First-principles data

At the r²SCAN+rVV10 level, tetragonal Ti5Si4(001) deposited on cubic ThTe(111) shows a W_sep of 3.05 J/m², a smallest cross-interface atomic separation of 2.70 Å and a work function difference (Ti5Si4 minus ThTe) of 1.24 eV.
According to r²SCAN+rVV10, rhombohedral KNdTe2(0001) deposited on monoclinic ScNbO4(010) has a W_sep of 0.271 J/m², a smallest cross-interface atomic separation of 2.75 Å and an interface dipole of -1.10 eV.
According to r²SCAN+rVV10 with HSE06 band edges, orthorhombic Bi2Al4O9(010)/tetragonal CoF2(100) has a valence band offset of Bi2Al4O9 with respect to CoF2 of -0.506 eV and a conduction band offset of Bi2Al4O9 with respect to CoF2 of -1.61 eV.
At the r²SCAN level, thorium digermanide (Cmcm) shows a formation energy of -0.65 eV atom⁻¹.
At the r²SCAN level, a VSi2/Si(111) stack shows a γ_int of 1.92 J/m².
At the r²SCAN+rVV10 level, Rh(111) on LiGaO2(010) (β-NaFeO2 structure) (remark: this method failed a lab check: a work of adhesion's change between two substrates) shows a W_sep of 1.59 J/m², a min(W_sep, 2γ_metal) of 1.59 J/m² and an angle of contact of 114 degrees.
According to HSE06, Sn4GeTe4Se (R3m) has a theoretical smallest direct band-gap energy E_g,dir of 0.45 eV and a theoretical band gap including spin-orbit coupling of 0.17 eV.
According to r²SCAN+rVV10 with HSE06 band edges, tetragonal ZnF2(110)/SiC(110) (F-43m) has a valence band offset of ZnF2 with respect to SiC of -4.28 eV and a conduction band offset of ZnF2 with respect to SiC of -0.347 eV.
At the r²SCAN+rVV10 level, tetragonal Sn(101) deposited on cubic Dy2O3(110) (remark: this method failed a lab check: work of separation) shows a W_sep of 0.911 J/m².
At the r²SCAN+rVV10 with HSE06 band edges level, tetragonal CuAlS2(101)/cubic NaI(100), lattice match 2 shows a valence band offset of CuAlS2 with respect to NaI of 0.329 eV and a conduction band offset of CuAlS2 with respect to NaI of -1.00 eV.
At the r²SCAN+rVV10 with HSE06 band edges level, monoclinic NdSe2(10-2)/orthorhombic BaCu2Se2(001) (remark: 4f levels left out) shows a valence band offset of NdSe2 with respect to BaCu2Se2 of -0.0646 eV and a conduction band offset of NdSe2 with respect to BaCu2Se2 of -1.31 eV.
At the r²SCAN+rVV10 level, cubic BaMoO3(100) deposited on cubic Si(100) shows a smallest cross-interface atomic separation of 2.44 Å and an interface dipole of -2.51 eV.
According to r²SCAN+rVV10, hexagonal Ti2AlC(0001) deposited on trigonal CaCd2P2(10-11) (remark: this method failed a lab check: work of separation) has a W_sep of 2.67 J/m².
According to r²SCAN+rVV10, rhombohedral Pt2Te3(0001) deposited on trigonal Li2ZrF6(10-10) has a smallest cross-interface atomic separation of 3.30 Å and an interface dipole of 0.240 eV.
At the r²SCAN+rVV10 level, cubic CdTe(100) deposited on TiO2(100) (P42/mnm), lattice match 2 shows a W_sep of 0.372 J/m², a smallest cross-interface atomic separation of 2.40 Å and an interface dipole of -0.186 eV.
At the r²SCAN+rVV10 level, tetragonal MnPd(001) deposited on orthorhombic Sb2Se3(100) (remark: this method failed a lab check: work of separation) shows a W_sep of 1.64 J/m².